Task: estimate the HSE12s result for the (11-20) surface of IrRh2Ni2Al5 [R3m] (8.3 Å film) (remark: doubtful: it includes the strain energy of another functional's geometry).
Answer: surface energy γ 1.9 J/m²

Task: estimate the DFT-r2SCAN result for a neutral Sb interstitial in Zr5Sb3 [P63/mcm] (48-atom cell, Sb-rich).
Answer: formation energy -1.7 eV

Q: What does PET-OMAD-S (machine-learned potential) give for neutral nitrogen at an interstitial site in orthorhombic Hf₄IrZn₃ [Pmmm] (supercell size: 32 atoms, reference: pure elements)?
A: The formation energy is -2.1 eV.

Task: estimate the DFT-r2SCAN result for a neutral bromine vacancy in cubic Fr₄ClBr₃ [Pm3̄m] (32-atom supercell).
Answer: net μ_spin per cell 1 μ_B and maximum local spin moment 0.024 μ_B